First-principles data

* beta-RbCuC2: hybrid DFT (HSE06) computed smallest direct gap 3.302 eV, median energy of the optical transitions 7.499 eV
* ZrZnPbAl in Pmmm: LDA (VWN) (remark: doubtful) mean Fermi velocity 5.743 10⁵ m/s
* Zr8V in I4/mmm, (001)-plane biaxial strain: +1.5%: DFT (r2SCAN) density of states within about 0.2 eV of the Fermi level 1.490 states/eV per atom, mean in-plane stress, positive in tension 2.175 GPa
* C5H7F2N5 in Pnma: TASK hole mass (harmonic mean over directions) 3.101 m_e
* HNiOF in R3m, tetrahedral spin order: DFT (PBEsol) largest spin moment on one atom 1.559 μB, energy relative to the parallel start 7.656 meV per Ni atom
* TiPt in P4/nmm: DFT (r2SCAN) density 12.46 g/cm³, mean distance to the nearest neighbour 2.603 Å, lattice constant a 3.363 Å, lattice constant c 5.722 Å, mean distance from the Pt site to its 14 nearest neighbours 2.962 Å
* Na5InF8 in R-3m, starting from the R-3m structure: PBEsol+D3(BJ) formation energy -2.77 eV per atom
* AlAsSiS in P3m1, (0001)-plane biaxial strain: +0.5%: rMGGAC computed smallest direct gap 2.714 eV